Computed values

formula; space group; system; functional; result
orthorhombic Zn3Al5; Cmmm; -; r2SCAN; density of states within about 0.2 eV of the Fermi energy 0.319 states/eV per atom
1T-SiTe2; -; -; rVV10; "density of states within about 0.2 eV of the Fermi energy 0.527 states/eV per atom; mean carrier speed at the Fermi energy 5.024 10⁵ m/s"
orthorhombic NiSi2P3; Imm2; +1% uniaxial strain along [100]; SCAN+rVV10; density of states within about 0.2 eV of the Fermi energy 0.232 states/eV per atom
orthorhombic ZrWO4; Cmmm; -; MS2; density of states within about 0.2 eV of the Fermi energy 0.768 states/eV per atom
tetragonal ScAg5Si; P4/mmm; on the lattice of ScPt5Si; PBEsol+SOC; density of states within about 0.2 eV of the Fermi energy 0.561 states/eV per atom
orthorhombic WRh; Pmma; -; r2SCAN; "density of states within about 0.2 eV of the Fermi energy 0.698 states/eV per atom; mean carrier speed at the Fermi energy 5.448 10⁵ m/s"
rhombohedral IrAl4; R-3m; -; r2SCAN; density of states within about 0.2 eV of the Fermi energy 0.391 states/eV per atom
tetragonal YbCu2Si2; I4/mmm; -; HSE06; density of states within about 0.2 eV of the Fermi energy 0.268 states/eV per atom